DFT results

crystal; symmetry; system; theory; calculated energy band gap [eV]
Au2RhY (100); I-4m2; t_film = 10.4 Å; GGA-PBEsol; 0.0
Al3Cu4W; P4/mmm; -; GGA-PBEsol; 0.0